First-principles data

Task: estimate the r2SCAN+rVV10 result for rhombohedral In4MnSe8Sn in #160.
Answer: volume 25.9 Å³/atom

Task: estimate the r2SCAN meta-GGA result for rhombohedral BiIn3K4O8 in #166.
Answer: volume 15.2 Å³/atom

Q: What does r2SCAN meta-GGA give for rhombohedral P2ScY in #166?
A: The volume is 20.8 Å³/atom.

Task: estimate the r2SCAN meta-GGA result for monoclinic CuNb2O9Sr3 in #12.
Answer: volume 12.9 Å³/atom

Task: estimate the r2SCAN meta-GGA result for tetragonal Nb3Ru4V in #123.
Answer: volume 15.2 Å³/atom

Task: estimate the r2SCAN+U+rVV10 result for trigonal NiCl3 (nickel(III) chloride) in #149.
Answer: volume 21.0 Å³/atom

Task: estimate the r2SCAN meta-GGA result for cubic Fe2TiZr in #225.
Answer: volume 15.2 Å³/atom

Task: estimate the r2SCAN meta-GGA result for trigonal Mo2Zn in #164.
Answer: volume 15.1 Å³/atom